DFT results

r²SCAN predicts that AgPtRhO4 (P2/m, no. 10) has a density of 7.64 g/cm³, an energy relative to competing phases of 66 meV/atom and an E_coh per atom of 4.24 eV atom⁻¹.
r²SCAN gives Fe5Ir3 (Cmmm, no. 65) a shear modulus G of 115 GPa and a Young modulus of 296 GPa.
r²SCAN+rVV10 predicts that BiMg2AlTe2 (P3m1, no. 156) has a density of 4.55 g/cm³ and an E_coh per atom of 3.13 eV atom⁻¹.
r²SCAN gives AgZn3 (R-3m) a root-mean-square band velocity at EF of 12.54 10⁵ m/s, an a-axis plasma frequency of 8.76 eV, a ħω_p,b of 8.76 eV and a ħω_p,c of 8.52 eV.